Crystal	Symmetry	Case	Method	Calculated band gap [eV]
rhombohedral SiNH<sub>6</sub>F	R3m, #160	-	r2SCAN+rVV10	5.40
BaVO3	P21/m	on the lattice of SrVO3	HSE06 hybrid DFT	2.40
tetragonal YSc<sub>2</sub>Pd<sub>3</sub>	P4/mmm, #123	ε<sub>biax</sub> = +1.6% in the (001) plane, all other strains zero	r2SCAN meta-GGA	0.00
NiPd3InSn	P3m1	-	HSE06 hybrid DFT	0.00
monoclinic HfWO<sub>5</sub>	C2/m, #12	+1% strain along [001], no Poisson relaxation	AM05	1.77
trigonal MgHg<sub>5</sub>S<sub>2</sub>Te<sub>4</sub>	P3m1, #156	-1.2% (0001) biaxial strain	TM	0.00
Mg3CdO4	Pmmm	-	DD-r2SCANH	4.65
tetragonal Sc<sub>3</sub>Cu<sub>4</sub>	I4/mmm, #139	ε<sub>biax</sub> = +1.6% in the (001) plane, all other strains zero	HSE06 hybrid DFT	0.00